PBEsol run on Ta2W3Ge2Si8 (Fmm2), +3% biaxial strain in the (001) plane, other dimensions held finished: mean density of states in a window of roughly ±0.4 eV centred on EF = 0.265 states/eV per atom, strain energy Es = 36.44 meV/atom, mean in-plane stress σ∥ (positive = tensile) = 12.91 GPa
PBE+D3(BJ) run on trigonal NbS4Se4W3 (P3m1) finished: mean density of states in a window of roughly ±0.4 eV centred on EF = 0.207 states/eV per atom